Compound, Space group, Case, observed, Method, Remark, Result
nickel phosphorus triselenide, "R-3, rhombohedral", "atomically thin sheet, 2-layer", bulk NiPSe3 (C2/m): optical gap 1.2 eV, rev-vdW-DF2, not the ground state, computed E_gap 0.00 eV
Ra2LaOsO6, Fm-3m, "(110) surface, 12.2 Å film", -, HSEsol, not the ground state; doubtful: this k-mesh is coarse for a metal, electron affinity χ 2.84 eV
CaAg2Si2, "I4/mmm, tetragonal", "neutral Ag-on-Ca antisite defect, vs. pure elements, 25 atoms/cell", -, r²SCAN, -, formation energy E_f 3.56 eV
La2PtAl, R3m, -, -, MACE-MPA-0 (machine-learned potential), -, average volume per atom 25.3 Å^3/atom